Computed values

formula; space group; case; theory; result
SnCuCo; P6_3/mmc; (11-20) slab, film 6.4 angstroms in thickness; PBEsol; "mean distance to the closest neighbouring atom 2.557 Å; film thickness measured between the outermost atomic centers 4.857 Å; smallest interatomic separation 2.523 Å"
boron nitride; F-43m; (110) slab, film 7.7 angstroms in thickness; PBE; "mean distance to the closest neighbouring atom 1.516 Å; film thickness measured between the outermost atomic centers 6.396 Å; smallest interatomic separation 1.459 Å"
Ga2SeS; P63mc; sheet, 3 layers; r2SCAN+D3(BJ); "mean distance to the closest neighbouring atom 2.393 Å; geometric thickness (center to center of the outermost atoms) 20.46 Å; average layer-to-layer distance 7.900 Å"
hexagonal GaTe; P63/mmc; sheet, 2 layers; PBE+D3(BJ); "mean distance to the closest neighbouring atom 2.564 Å; geometric thickness (center to center of the outermost atoms) 13.39 Å; average layer-to-layer distance 8.366 Å"